Simulation summary

MACE-MPA-0 (machine-learned potential) gives Hf2CrMn2Fe [C2/m, #12] a bulk modulus K of 172 GPa.

PET-OMAD-S (machine-learned potential) gives NaCu2PSe4 [I-42m, #121] a bulk modulus K of 51 GPa.

DFT-PBEsol gives Sr2BN2Cl [R-3m, #166] a bulk modulus K of 51 GPa.

DFT-PBEsol gives rock-salt YP [Fm-3m] a bulk modulus K of 91 GPa.

rigid-ion Morse (force field) gives CaAl2Ge2O8 [P-3] a bulk modulus K of 103 GPa.

DFT-PBEsol predicts that Ag2IrNiCu2Al2 [P-4m2, #115] has a bulk modulus K of 167 GPa.

PET-OMAD-S (machine-learned potential) predicts that K2I3Cl [P-1, #2] has a bulk modulus K of 9 GPa.

DFT-PBEsol gives LiFeF6 [P312, #149] a bulk modulus K of 28 GPa.

PET-OMat-S (machine-learned potential) predicts that Pb4SnSTe4 [R-3m, #166] has a bulk modulus K of 40 GPa.

DFT-PBEsol gives Sr2ScSbO6 [Fm-3m, #225] a bulk modulus K of 156 GPa.

DFT-HSE06 predicts that K2GaF5 [P4/mmm, #123] has a bulk modulus K of 25 GPa.

DFT-PBEsol gives KRb2Cu3AsP [R3m, #160] a bulk modulus K of 26 GPa.

DFT-PBEsol gives Cd6Si2N [Fm-3m, #225] a bulk modulus K of 79 GPa.

DFT-PBEsol gives VTa4TiC6 [P-3m1] a bulk modulus K of 323 GPa.

DFT-PBEsol gives PdMgSn [F-43m, #216] a bulk modulus K of 86 GPa.

DFT-PBEsol predicts that Sc2SbSe [P-6m2, #187] has a bulk modulus K of 77 GPa.